Calculated properties

According to optB88-vdW, Na2La4Ta2S11O (space group P1) (under 4.5 GPa) has a computed minimum direct band gap of 1.391 eV.
According to PBEsol, Sc3Rh2Zn (space group P4/mmm) has an elastic tensor component C33 of 162.5 GPa, an elastic tensor component C44 of 60.56 GPa, an isotropic Poisson ratio (VRH) of 0.306, a longitudinal sound speed in the polycrystalline material of 5.337 km/s, a shear sound speed (polycrystalline) of 2.822 km/s and an elastic Debye temperature θD of 366.8 K.
According to GW (G0W0@HSE06), SiC (carborundum) (space group Pnnm) has a computed minimum direct band gap of 2.821 eV. Measurements on SiC (3C, F-43m) find a smallest direct gap of 6.0 eV (298 K).
According to HSE06, CaYPt2 (space group P4/mmm) (+1.5% uniaxial strain along [001], other dimensions held) has a computed electronic band gap of 0.00 eV.
According to PBEsol, CaCuBiTe3 (space group P2_1/m) (remark: doubtful) has a static εr of 35.9.
At the HSE06 level, MgVO2 (space group C2/m) (+2% [100] uniaxial strain, lateral dimensions fixed) shows a computed electronic band gap of 2.67 eV.
At the r2SCAN+SOC level, K2SnHfSe4 (space group P2/m) (+2.25% shear, axes [100] and [010]) shows a computed minimum direct band gap of 0.347 eV.
According to WC+SOC, BaCaPBr (space group R3m) has a hole effective mass (harmonic mean over directions) of 0.805 m0.
According to HISS, PtZnGe4N4 (space group P42/mcm) has a min. optical phonon freq. at Γ (imag. as negative) of -51.47 cm-1.
According to MACE-MPA-0 (machine-learned potential), LiSrZnF6 (space group P312) has a min. optical phonon freq. at Γ (imag. as negative) of 85.35 cm-1.
At the r2SCAN level, GeGa2O4 (space group Ama2) shows a static εr of 9.2.
According to PBEsol, LaAsO3 (space group R3m) has a formation enthalpy of -2.37 eV per atom.